optB88-vdW run on C₁₀H₂I₂O₂S₂ (P2₁/c, no. 14), at 4.5 GPa finished: hole conductivity effective mass (directional harmonic mean) = 1.692 m_e